Relaxed structures from a DFT study of interstitial Na at the intrinsic stacking fault on (111) in AlSb (F-43m)

They can include metastable forms, forms that only their symmetry keeps from distorting, and reference structures, such as a clean host or a free molecule. Many lattices were held, and may come from another functional. Learned potentials proposed many of the starting structures, and made any amorphous part.

A periodic cell with the fault and a point defect at one site (96 Al, 1 Na and 96 Sb atoms, charge +1), relaxed in r2SCAN:
193
Lattice="13.1117 -7.5701 0 0 15.1401 0 0 0 28.5801" pbc="T T T"
Sb 6.562 -3.789 2.657
Sb 10.932 -3.788 2.655
Sb 0.006 -0.003 2.655
Sb 4.374 -0.002 2.65
Sb 8.748 -0.004 2.657
Sb 2.191 3.782 2.654
Sb 6.561 3.781 2.657
Sb 10.932 3.783 2.657
Sb 0.006 7.564 2.65
Sb 4.375 7.566 2.656
Sb 8.75 7.569 2.65
Sb 2.191 11.353 2.657
Al 8.749 -5.051 3.541
Al 2.191 -1.263 3.541
Al 6.558 -1.263 3.534
Al 10.934 -1.266 3.541
Al 0.006 2.52 3.537
Al 4.375 2.519 3.541
Al 8.747 2.52 3.541
Al 2.189 6.304 3.541
Al 6.565 6.307 3.533
Al 10.932 6.307 3.541
Al 0.006 10.086 3.533
Al 4.376 10.09 3.541
Sb 2.193 -1.263 6.223
Sb 6.552 -1.26 6.211
Sb 10.935 -1.266 6.223
Sb 0.006 2.519 6.219
Sb 4.375 2.517 6.223
Sb 8.747 2.519 6.221
Sb 2.188 6.304 6.223
Sb 6.572 6.31 6.211
Sb 10.931 6.307 6.223
Sb 0.006 10.077 6.211
Sb 4.376 10.089 6.221
Sb 8.749 10.087 6.223
Al 10.937 -6.309 7.11
Al 8.738 -2.522 7.078
Al 2.187 1.26 7.11
Al 6.563 1.26 7.108
Al 10.931 1.257 7.108
Al 0.006 5.037 7.11
Al 4.386 5.048 7.077
Al 8.749 5.041 7.108
Al 2.193 8.827 7.108
Al 6.561 8.83 7.108
Al 0.006 12.602 7.078
Al 4.375 12.611 7.108
Sb 10.935 -6.311 9.801
Sb 8.672 -2.485 9.755
Sb 10.929 1.244 9.787
Sb 2.188 1.259 9.801
Sb 6.551 1.266 9.787
Sb 0.006 5.038 9.802
Sb 8.759 5.047 9.787
Sb 4.451 5.085 9.754
Sb 2.193 8.814 9.787
Sb 6.572 8.836 9.787
Sb 0.005 12.527 9.755
Sb 4.363 12.616 9.787
Al 10.819 -3.724 10.651
Al 4.379 -0.007 10.7
Al 8.734 0.018 10.696
Al 2.305 3.847 10.65
Al 6.588 3.78 10.696
Al 10.918 3.758 10.696
Al 0.006 7.569 10.701
Al 4.389 7.589 10.696
Al 8.744 7.564 10.701
Al 2.204 11.328 10.696
Al 6.535 11.35 10.696
Al 0.006 15.006 10.65
Na 0.009 2.522 11.929
Sb 10.868 -3.753 13.4
Sb 4.383 -0.009 13.383
Sb 8.74 0.008 13.381
Sb 2.254 3.818 13.4
Sb 6.574 3.779 13.381
Sb 10.923 3.77 13.38
Sb 0.004 7.574 13.384
Sb 4.38 7.578 13.38
Sb 8.738 7.561 13.384
Sb 2.197 11.339 13.38
Sb 6.547 11.349 13.381
Sb 0.005 15.064 13.399
Al 8.683 -2.492 14.316
Al 2.208 1.247 14.295
Al 6.558 1.262 14.298
Al 10.927 1.253 14.298
Al 8.751 5.041 14.297
Al 0.005 5.062 14.295
Al 4.437 5.078 14.316
Al 2.193 8.822 14.298
Al 6.562 8.832 14.298
Al 10.914 8.817 14.294
Al 0.004 12.542 14.316
Al 4.369 12.611 14.298
Sb 10.931 -6.312 16.973
Sb 8.739 -2.524 16.989
Sb 2.188 1.258 16.973
Sb 6.559 1.26 16.978
Sb 10.929 1.256 16.978
Sb 0.004 5.041 16.973
Sb 4.381 5.046 16.989
Sb 8.748 5.043 16.977
Sb 2.19 8.825 16.977
Sb 6.561 8.83 16.978
Sb 0.004 12.606 16.988
Sb 4.372 12.612 16.977
Al 10.93 -3.789 17.87
Al 4.376 -0.005 17.872
Al 8.743 0.001 17.879
Al 2.19 3.781 17.869
Al 6.566 3.78 17.878
Al 10.927 3.776 17.878
Al 0.004 7.567 17.872
Al 4.377 7.572 17.879
Al 8.744 7.565 17.872
Al 2.193 11.346 17.878
Al 6.554 11.35 17.878
Al 0.004 15.135 17.869
Sb 10.929 -3.788 20.541
Sb 4.373 -0.003 20.542
Sb 8.744 -0.002 20.548
Sb 2.19 3.782 20.54
Sb 6.561 3.782 20.547
Sb 10.93 3.78 20.547
Sb 0.004 7.565 20.543
Sb 4.375 7.568 20.548
Sb 8.746 7.568 20.542
Sb 2.189 11.35 20.547
Sb 6.558 11.352 20.547
Sb 0.004 15.136 20.54
Al 8.744 -5.05 21.434
Al 6.558 -1.264 21.436
Al 10.93 -1.265 21.434
Al 0.004 2.52 21.43
Al 4.375 2.52 21.434
Al 8.745 2.52 21.439
Al 2.189 6.305 21.434
Al 6.561 6.306 21.435
Al 10.93 6.305 21.434
Al 0.004 10.088 21.436
Al 4.374 10.09 21.439
Al 2.189 13.875 21.434
Sb 8.746 -5.049 24.107
Sb 2.189 -1.264 24.107
Sb 6.559 -1.264 24.109
Sb 10.931 -1.265 24.108
Sb 0.005 2.521 24.103
Sb 4.375 2.521 24.107
Sb 8.746 2.521 24.111
Sb 2.19 6.305 24.107
Sb 6.561 6.306 24.108
Sb 10.931 6.306 24.107
Sb 0.004 10.09 24.109
Sb 4.375 10.091 24.111
Al 10.932 -6.31 24.994
Al 4.375 -2.526 24.998
Al 8.745 -2.526 24.996
Al 2.189 1.26 24.994
Al 6.56 1.259 24.997
Al 10.931 1.259 24.998
Al 0.005 5.043 24.994
Al 4.376 5.045 24.996
Al 8.746 5.045 24.997
Al 2.19 8.829 24.997
Al 6.561 8.829 24.997
Al 0.005 12.614 24.996
Sb 10.933 -6.31 27.669
Sb 4.376 -2.526 27.672
Sb 8.746 -2.526 27.672
Sb 2.189 1.26 27.669
Sb 6.561 1.259 27.672
Sb 10.932 1.259 27.672
Sb 0.005 5.043 27.669
Sb 4.376 5.044 27.671
Sb 8.746 5.044 27.672
Sb 2.19 8.829 27.672
Sb 6.561 8.829 27.672
Sb 0.005 12.614 27.671
Al 6.562 -3.788 28.559
Al 10.932 -3.788 28.557
Al 0.005 -0.003 28.557
Al 4.374 -0.002 28.554
Al 8.747 -0.003 28.559
Al 2.191 3.782 28.557
Al 6.561 3.782 28.559
Al 10.932 3.783 28.559
Al 0.005 7.566 28.554
Al 4.375 7.567 28.559
Al 8.748 7.568 28.554
Al 2.191 11.353 28.559

A periodic cell with the fault and a point defect at one site (96 Al, 1 Na and 96 Sb atoms, charge +1), relaxed in r2SCAN:
193
Lattice="13.1117 -7.5701 0 0 15.1401 0 0 0 28.5801" pbc="T T T"
Sb 10.925 -3.787 2.647
Sb 0 0 2.64
Sb 4.368 -0.002 2.644
Sb 8.736 0 2.641
Sb 13.11 -0.002 2.647
Sb 2.182 3.784 2.644
Sb 6.554 3.784 2.644
Sb 10.923 3.783 2.647
Sb 4.368 7.566 2.641
Sb 8.738 7.568 2.647
Sb 2.183 11.355 2.647
Sb 6.553 11.355 2.648
Al 2.183 -1.261 3.531
Al 6.554 -1.261 3.531
Al 10.92 -1.261 3.525
Al 0 2.521 3.531
Al 4.368 2.522 3.525
Al 8.737 2.521 3.531
Al 13.109 2.522 3.531
Al 2.185 6.306 3.531
Al 6.551 6.306 3.531
Al 10.928 6.309 3.524
Al 4.368 10.088 3.525
Al 8.739 10.092 3.531
Sb 8.74 -5.047 6.211
Sb 2.183 -1.259 6.213
Sb 6.556 -1.259 6.214
Sb 10.915 -1.256 6.202
Sb 0 2.521 6.213
Sb 4.369 2.523 6.207
Sb 8.738 2.521 6.213
Sb 2.187 6.308 6.213
Sb 6.552 6.308 6.213
Sb 10.936 6.314 6.202
Sb -0.001 10.093 6.211
Sb 4.369 10.082 6.202
Al 10.925 -6.306 7.099
Al 8.739 -2.525 7.099
Al 13.102 -2.518 7.068
Al 2.19 1.265 7.1
Al 6.549 1.265 7.1
Al 10.926 1.264 7.099
Al 4.37 5.04 7.1
Al 8.749 5.052 7.067
Al 2.182 8.831 7.099
Al 6.557 8.831 7.099
Al 0 12.615 7.099
Al 4.369 12.607 7.068
Sb 13.04 -2.48 9.745
Sb 8.818 5.092 9.744
Sb 4.372 12.535 9.746
Sb 10.938 -6.298 9.778
Sb 8.729 -2.518 9.778
Sb 2.191 1.266 9.792
Sb 6.552 1.268 9.792
Sb 10.916 1.271 9.777
Sb 4.373 5.041 9.791
Sb 2.183 8.82 9.778
Sb 6.559 8.819 9.777
Sb 0.014 12.622 9.778
Al 4.372 -0.127 10.644
Al 2.075 3.851 10.643
Al 6.674 3.854 10.644
Al 10.902 -3.784 10.686
Al 0 0 10.69
Al 8.743 0 10.69
Al 13.1 0.024 10.687
Al 10.955 3.786 10.686
Al 4.371 7.572 10.69
Al 8.755 7.595 10.687
Al 2.174 11.334 10.687
Al 6.57 11.334 10.687
Na 4.382 2.533 11.919
Sb 10.915 -3.785 13.371
Sb 4.372 -0.07 13.391
Sb 8.75 -0.003 13.373
Sb 13.108 0.014 13.371
Sb 2.125 3.822 13.39
Sb 6.623 3.825 13.392
Sb 10.942 3.785 13.371
Sb 4.372 7.58 13.373
Sb 8.748 7.585 13.371
Sb 13.105 7.567 13.374
Sb 2.179 11.346 13.371
Sb 6.565 11.346 13.371
Al 10.93 -6.301 14.289
Al 8.737 -2.523 14.288
Al 13.052 -2.487 14.307
Al 2.168 1.253 14.286
Al 6.576 1.253 14.286
Al 10.925 1.268 14.288
Al 4.372 5.069 14.286
Al 8.807 5.085 14.309
Al 2.183 8.829 14.288
Al 6.56 8.829 14.288
Al 4.372 12.548 14.307
Al 0.007 12.617 14.288
Sb 10.928 -6.306 16.969
Sb 8.74 -2.523 16.969
Sb 13.106 -2.519 16.98
Sb 2.186 1.263 16.964
Sb 6.556 1.263 16.964
Sb 10.926 1.264 16.969
Sb 4.371 5.046 16.964
Sb 8.748 5.051 16.981
Sb 2.185 8.83 16.969
Sb 6.558 8.83 16.969
Sb 0.003 12.617 16.969
Sb 4.371 12.61 16.98
Al 6.56 -3.789 17.87
Al 10.921 -3.785 17.87
Al 0 0 17.864
Al 4.371 0 17.86
Al 8.743 0 17.863
Al 13.11 0.006 17.87
Al 2.185 3.786 17.86
Al 6.558 3.786 17.861
Al 10.933 3.785 17.87
Al 4.371 7.572 17.863
Al 8.744 7.577 17.87
Al 2.182 11.351 17.87
Sb 10.924 -3.785 20.539
Sb 0.001 0 20.534
Sb 4.37 -0.001 20.531
Sb 8.739 0 20.534
Sb 13.11 0.001 20.538
Sb 2.184 3.785 20.531
Sb 6.556 3.785 20.531
Sb 10.928 3.785 20.539
Sb 4.37 7.568 20.534
Sb 8.742 7.571 20.539
Sb 2.184 11.353 20.539
Sb 6.556 11.353 20.539
Al 8.741 -5.047 21.431
Al 2.185 -1.263 21.425
Al 6.555 -1.263 21.425
Al 10.924 -1.261 21.426
Al -0.001 2.523 21.425
Al 4.37 2.523 21.42
Al 8.741 2.523 21.425
Al 2.184 6.308 21.425
Al 6.556 6.308 21.425
Al 10.928 6.309 21.427
Al 0 10.093 21.431
Al 4.37 10.091 21.426
Sb 13.11 -5.048 24.098
Sb 6.554 -1.263 24.098
Sb 10.924 -1.263 24.099
Sb 4.369 2.522 24.093
Sb 8.739 2.522 24.098
Sb 13.11 2.522 24.102
Sb 2.183 6.307 24.098
Sb 6.554 6.307 24.098
Sb 10.926 6.307 24.099
Sb 4.369 10.091 24.099
Sb 8.739 10.092 24.102
Sb 2.184 13.877 24.098
Al 8.739 -2.524 24.988
Al 13.11 -2.524 24.986
Al 2.185 1.261 24.984
Al 6.553 1.261 24.984
Al 10.924 1.26 24.988
Al 4.369 5.044 24.984
Al 8.74 5.046 24.986
Al 2.184 8.83 24.988
Al 6.554 8.83 24.988
Al 10.925 8.831 24.988
Al -0.001 12.616 24.988
Al 4.369 12.615 24.986
Sb 8.739 -2.526 27.663
Sb 13.109 -2.525 27.662
Sb 2.184 1.261 27.658
Sb 6.552 1.26 27.659
Sb 10.924 1.26 27.663
Sb 4.368 5.044 27.659
Sb 8.739 5.045 27.662
Sb 13.109 5.045 27.663
Sb 2.183 8.83 27.663
Sb 6.553 8.83 27.663
Sb 10.924 8.83 27.663
Sb 4.368 12.615 27.662
Al 10.925 -3.787 28.549
Al -0.001 -0.001 28.544
Al 4.368 -0.002 28.546
Al 8.737 -0.001 28.545
Al 13.11 -0.002 28.549
Al 2.183 3.783 28.546
Al 6.554 3.783 28.546
Al 10.924 3.783 28.549
Al 4.368 7.567 28.544
Al 8.738 7.568 28.549
Al 2.183 11.354 28.549
Al 6.553 11.354 28.549

A periodic cell with the fault and a point defect at one site (96 Al, 1 Na and 96 Sb atoms, charge +1), relaxed in r2SCAN:
193
Lattice="13.1117 -7.5701 0 0 15.1401 0 0 0 28.5801" pbc="T T T"
Sb 6.555 -3.786 2.647
Sb 10.927 -3.787 2.647
Sb 10.924 3.783 2.647
Sb 0 7.567 2.647
Sb 8.74 7.567 2.647
Sb 2.185 11.354 2.647
Sb 4.37 -0.001 2.65
Sb 8.741 -0.003 2.65
Sb 2.185 3.782 2.65
Sb 6.555 3.782 2.65
Sb 4.37 7.569 2.65
Sb -0.001 15.138 2.651
Al 6.555 -1.263 3.536
Al 10.928 -1.265 3.535
Al 0 2.521 3.536
Al 4.37 2.521 3.538
Al 8.74 2.521 3.536
Al 2.185 6.306 3.536
Al 6.555 6.306 3.536
Al 10.924 6.305 3.535
Al 0 10.091 3.528
Al 4.37 10.093 3.535
Al 8.741 10.091 3.528
Al 2.185 13.877 3.536
Sb 2.184 -1.262 6.215
Sb 6.555 -1.262 6.215
Sb 10.929 -1.265 6.213
Sb -0.001 2.521 6.215
Sb 4.37 2.522 6.217
Sb 8.74 2.521 6.215
Sb 2.185 6.307 6.215
Sb 6.555 6.307 6.215
Sb 10.923 6.305 6.213
Sb -0.001 10.092 6.204
Sb 4.37 10.096 6.213
Sb 8.74 10.092 6.204
Al 4.37 -2.522 7.103
Al 8.742 -2.527 7.092
Al 2.184 1.26 7.102
Al 6.555 1.26 7.101
Al 10.929 1.26 7.092
Al 0.002 5.044 7.103
Al 4.37 5.046 7.101
Al 8.738 5.044 7.103
Al 13.109 5.043 7.093
Al 2.183 8.833 7.092
Al 6.557 8.833 7.092
Al 10.923 8.83 7.092
Sb 4.369 -2.52 9.784
Sb 8.743 -2.531 9.769
Sb 2.183 1.261 9.784
Sb 6.556 1.261 9.784
Sb 10.933 1.263 9.769
Sb 0.002 5.045 9.784
Sb 4.37 5.048 9.784
Sb 8.738 5.045 9.784
Sb 13.108 5.039 9.77
Sb 2.178 8.838 9.769
Sb 6.56 8.838 9.769
Sb 10.917 8.833 9.769
Al 8.751 -0.006 10.642
Al 4.37 7.583 10.641
Al 13.1 7.564 10.642
Al 6.556 -3.782 10.671
Al 10.927 -3.788 10.671
Al 4.37 0.003 10.676
Al 2.187 3.784 10.676
Al 6.553 3.784 10.676
Al 10.924 3.782 10.671
Al 0.002 7.57 10.671
Al 8.737 7.57 10.671
Al 2.183 11.358 10.671
Sb 8.815 -0.042 13.331
Sb 13.036 7.529 13.332
Sb 4.369 7.66 13.33
Sb 6.558 -3.769 13.362
Sb 10.935 -3.793 13.362
Sb 4.37 0.006 13.379
Sb 2.188 3.786 13.379
Sb 6.551 3.785 13.379
Sb 10.915 3.777 13.362
Sb 0.012 7.567 13.362
Sb 8.727 7.568 13.362
Sb 2.181 11.371 13.362
Al 2.071 1.198 14.229
Al 6.668 1.198 14.229
Al 4.369 5.183 14.228
Al 8.753 -2.546 14.275
Al 13.107 -2.52 14.279
Al 10.952 1.264 14.275
Al 13.097 5.025 14.275
Al 8.743 5.05 14.279
Al 10.898 8.834 14.275
Al 2.169 8.857 14.275
Al 6.569 8.857 14.275
Al 4.369 12.615 14.279
Na 4.371 2.533 15.497
Sb 8.746 -2.534 16.959
Sb 13.104 -2.518 16.962
Sb 2.123 1.228 16.977
Sb 6.617 1.229 16.977
Sb 10.94 1.265 16.959
Sb 13.106 5.036 16.959
Sb 4.37 5.122 16.978
Sb 8.748 5.053 16.962
Sb 2.176 8.845 16.959
Sb 6.564 8.845 16.959
Sb 10.912 8.835 16.959
Sb 4.37 12.611 16.962
Al 6.558 -3.778 17.869
Al 10.929 -3.788 17.869
Al 4.37 -0.017 17.867
Al 8.802 -0.033 17.887
Al 2.169 3.797 17.868
Al 6.572 3.797 17.868
Al 10.924 3.782 17.869
Al 13.051 7.537 17.887
Al 0.005 7.572 17.869
Al 4.371 7.644 17.888
Al 8.736 7.572 17.87
Al 2.182 11.362 17.87
Sb 6.557 -3.785 20.538
Sb 10.925 -3.785 20.538
Sb 4.37 0.003 20.535
Sb 8.745 -0.002 20.549
Sb 2.187 3.784 20.535
Sb 6.553 3.784 20.536
Sb 10.927 3.785 20.538
Sb 0 7.572 20.538
Sb 4.37 7.576 20.55
Sb 8.741 7.572 20.538
Sb 13.107 7.568 20.549
Sb 2.184 11.355 20.538
Al 8.741 -5.046 21.433
Al 13.109 -5.044 21.43
Al 6.555 -1.264 21.43
Al 10.932 -1.265 21.437
Al 4.37 2.524 21.432
Al 8.743 2.526 21.43
Al 2.182 6.31 21.43
Al 6.558 6.31 21.43
Al 10.92 6.305 21.437
Al 0 10.094 21.433
Al 4.37 10.101 21.437
Al 2.186 13.876 21.43
Sb 8.741 -5.048 24.104
Sb 2.185 -1.262 24.101
Sb 6.555 -1.262 24.101
Sb 10.928 -1.264 24.106
Sb 0.001 2.522 24.101
Sb 4.37 2.522 24.103
Sb 8.74 2.522 24.101
Sb 2.185 6.306 24.101
Sb 6.555 6.306 24.101
Sb 10.925 6.306 24.106
Sb 0 10.092 24.104
Sb 4.37 10.094 24.107
Al 10.926 -6.309 24.993
Al 4.37 -2.522 24.994
Al 8.741 -2.524 24.993
Al 2.185 1.26 24.993
Al 6.556 1.26 24.993
Al 10.926 1.261 24.993
Al 0.001 5.045 24.994
Al 4.37 5.046 24.993
Al 8.739 5.045 24.994
Al 2.185 8.83 24.993
Al 6.556 8.83 24.993
Al 0 12.616 24.993
Sb 4.37 -2.524 27.666
Sb 8.741 -2.525 27.666
Sb 2.185 1.259 27.666
Sb 6.555 1.26 27.666
Sb 10.926 1.259 27.666
Sb 0.001 5.044 27.666
Sb 4.37 5.045 27.666
Sb 8.739 5.044 27.666
Sb 2.185 8.829 27.666
Sb 6.555 8.829 27.666
Sb 10.926 8.829 27.666
Sb 0 12.615 27.666
Al 10.927 -3.787 28.552
Al 4.37 -0.001 28.555
Al 8.741 -0.002 28.555
Al 2.186 3.782 28.555
Al 6.555 3.782 28.555
Al 10.925 3.783 28.552
Al 0 7.567 28.552
Al 4.37 7.568 28.555
Al 8.741 7.567 28.552
Al 2.185 11.353 28.552
Al 6.555 11.353 28.552
Al 0 15.138 28.555

A periodic cell with the fault and a point defect at one site (96 Al, 1 Na and 96 Sb atoms, charge +1), relaxed in r2SCAN:
193
Lattice="13.1117 -7.5701 0 0 15.1401 0 0 0 28.5801" pbc="T T T"
Sb 6.556 -3.784 2.655
Sb 10.927 -3.785 2.654
Sb 4.371 0 2.657
Sb 8.744 -0.001 2.661
Sb 2.185 3.786 2.657
Sb 6.556 3.786 2.657
Sb 10.926 3.785 2.654
Sb 0.001 7.571 2.655
Sb 4.371 7.573 2.661
Sb 8.741 7.57 2.654
Sb 13.109 7.569 2.661
Sb 2.185 11.356 2.654
Al 8.741 -5.046 3.542
Al 2.185 -1.261 3.544
Al 6.556 -1.261 3.544
Al 10.929 -1.263 3.544
Al 0 2.524 3.544
Al 4.371 2.524 3.544
Al 8.742 2.524 3.544
Al 2.185 6.309 3.544
Al 6.556 6.309 3.544
Al 10.924 6.307 3.544
Al 0 10.094 3.542
Al 4.371 10.097 3.544
Sb 8.741 -5.047 6.217
Sb 2.185 -1.261 6.218
Sb 6.555 -1.261 6.218
Sb 10.928 -1.263 6.218
Sb 0 2.523 6.218
Sb 4.37 2.523 6.219
Sb 8.74 2.523 6.218
Sb 2.185 6.308 6.218
Sb 6.555 6.308 6.218
Sb 10.924 6.307 6.218
Sb -0.001 10.093 6.217
Sb 4.37 10.095 6.218
Al 10.926 -6.309 7.101
Al 4.37 -2.522 7.105
Al 8.741 -2.523 7.101
Al 2.185 1.262 7.105
Al 6.555 1.262 7.105
Al 10.926 1.261 7.101
Al 0 5.046 7.105
Al 4.37 5.047 7.105
Al 8.74 5.046 7.105
Al 2.185 8.832 7.101
Al 6.555 8.832 7.101
Al -0.001 12.617 7.101
Sb 10.927 -6.309 9.776
Sb 8.739 -2.523 9.776
Sb 13.11 -2.524 9.781
Sb 2.184 1.261 9.782
Sb 6.554 1.261 9.782
Sb 10.924 1.261 9.776
Sb 4.369 5.046 9.782
Sb 8.74 5.046 9.781
Sb 2.185 8.83 9.776
Sb 6.553 8.83 9.776
Sb -0.001 12.618 9.776
Sb 4.369 12.615 9.781
Al 10.922 -3.786 10.666
Al 4.369 -0.001 10.672
Al 8.74 -0.001 10.671
Al 13.11 0.002 10.666
Al 2.183 3.785 10.672
Al 6.555 3.785 10.672
Al 10.928 3.784 10.666
Al 4.369 7.57 10.671
Al 8.741 7.572 10.666
Al 13.11 7.569 10.672
Al 2.182 11.353 10.666
Al 6.557 11.353 10.666
Sb 10.916 -3.789 13.355
Sb 4.368 -0.004 13.366
Sb 8.741 -0.003 13.363
Sb 13.108 0.007 13.355
Sb 2.181 3.785 13.365
Sb 6.555 3.785 13.366
Sb 10.932 3.781 13.355
Sb 4.368 7.572 13.363
Sb 8.74 7.577 13.355
Sb 13.106 7.567 13.363
Sb 2.177 11.348 13.355
Sb 6.56 11.348 13.355
Al 13.098 -2.518 14.228
Al 2.18 1.259 14.249
Al 6.556 1.259 14.248
Al 4.368 5.048 14.248
Al 8.75 5.052 14.227
Al 4.368 12.603 14.228
Al 10.924 -6.307 14.26
Al 8.736 -2.525 14.26
Al 10.923 1.263 14.259
Al 2.181 8.829 14.26
Al 6.555 8.829 14.259
Al 0 12.615 14.26
Sb 10.933 -6.299 16.95
Sb 8.727 -2.522 16.95
Sb 13.021 -2.472 16.918
Sb 2.171 1.254 16.946
Sb 6.568 1.253 16.945
Sb 10.917 1.271 16.95
Sb 4.369 5.062 16.944
Sb 8.83 5.099 16.917
Sb 2.179 8.82 16.95
Sb 6.559 8.82 16.95
Sb 4.369 12.514 16.918
Sb 0.011 12.618 16.95
Al 4.37 -0.152 17.802
Al 2.052 3.861 17.801
Al 6.689 3.862 17.8
Al 10.895 -3.79 17.865
Al 8.752 -0.007 17.864
Al 13.099 0.029 17.865
Al 10.956 3.78 17.865
Al 4.369 7.583 17.864
Al 8.751 7.599 17.865
Al 13.099 7.563 17.864
Al 2.165 11.331 17.865
Al 6.574 11.331 17.865
Na 4.374 2.528 18.744
Sb 10.922 -3.783 20.536
Sb 4.369 -0.017 20.542
Sb 8.744 -0.003 20.534
Sb 13.107 0.002 20.536
Sb 2.169 3.794 20.542
Sb 6.572 3.795 20.542
Sb 10.929 3.787 20.536
Sb 4.369 7.575 20.534
Sb 8.743 7.572 20.536
Sb 13.106 7.567 20.534
Sb 2.184 11.351 20.536
Sb 6.555 11.351 20.536
Al 13.096 -5.056 21.435
Al 8.74 -5.047 21.437
Al 6.57 -1.27 21.435
Al 10.928 -1.263 21.436
Al 8.755 2.514 21.435
Al 2.185 6.325 21.435
Al 6.554 6.326 21.435
Al 10.923 6.307 21.436
Al -0.001 10.093 21.437
Al 4.37 10.096 21.436
Al 2.169 13.871 21.435
Al 4.37 2.524 21.586
Sb 8.741 -5.046 24.107
Sb 13.107 -5.044 24.106
Sb 6.555 -1.266 24.106
Sb 10.926 -1.261 24.106
Sb 8.745 2.526 24.106
Sb 2.181 6.311 24.106
Sb 6.559 6.311 24.106
Sb 10.926 6.309 24.106
Sb 0 10.094 24.107
Sb 4.37 10.093 24.106
Sb 2.185 13.874 24.106
Sb 4.37 2.524 24.212
Al 8.743 -2.525 25.001
Al 13.109 -2.522 25.002
Al 2.158 1.246 25.02
Al 6.583 1.246 25.02
Al 10.929 1.261 25.001
Al 8.743 5.048 25.002
Al 13.109 5.045 25.001
Al 4.37 5.078 25.02
Al 2.185 8.835 25.001
Al 6.556 8.835 25.001
Al 10.923 8.831 25.001
Al 4.37 12.614 25.002
Sb 10.926 -6.308 27.672
Sb 4.371 -2.524 27.672
Sb 8.742 -2.523 27.672
Sb 2.18 1.259 27.686
Sb 6.562 1.259 27.686
Sb 10.927 1.262 27.672
Sb -0.001 5.048 27.672
Sb 8.742 5.048 27.672
Sb 4.371 5.054 27.686
Sb 2.186 8.833 27.672
Sb 6.556 8.833 27.672
Sb 0 12.617 27.672
Al 6.557 -3.784 28.562
Al 10.926 -3.785 28.562
Al 4.371 -0.002 28.565
Al 8.748 -0.003 28.57
Al 2.183 3.787 28.565
Al 6.559 3.787 28.565
Al 10.927 3.785 28.562
Al 0.001 7.571 28.562
Al 4.371 7.578 28.57
Al 8.741 7.571 28.562
Al 13.106 7.567 28.57
Al 2.185 11.356 28.562
